Simulation summary

orthorhombic In2S3 (Fddd, No. 70) | HSE06 | calculated Eg^dir 1.956 eV [measured: In2S3 (β, tetragonal, spinel type, I41/amd): smallest direct gap 2.03 eV]
orthorhombic AuBiOSe (Cmme, No. 67), cell parameters taken from YAuOSe | r²SCAN | mean nearest-neighbour (NN) spacing 2.417 angstrom | ⟨d⟩ from the Bi site to its 4 NNs 2.334 angstrom